crystal & space group & case & measured & functional & result \\
\hline
rhombohedral ordered Ga$_{0.5}$Al$_{0.5}$Sb & No. 160 & - & - & G0W0 with spin-orbit coupling & theoretical band gap 0.98 eV \\
hexagonal OsAl$_{3}$ intermetallic & No. 194 & (20-21) face & - & r2SCAN & work function 4.18 eV \\
orthorhombic BaTi$_{4}$O$_{9}$ (BT4) & No. 59 & - & refractive index 2.41 (orthorhombic, at 589 nm, middle principal value) & r2SCANh, of the electrons alone, at long wavelengths & birefringence 0.063; refractive index 2.209 \\
monoclinic Er$_{3}$Co$_{2}$Ge$_{4}$ (erbium cobalt germanide) & No. 12 & (20-1) face & - & r2SCAN & work function 3.35 eV \\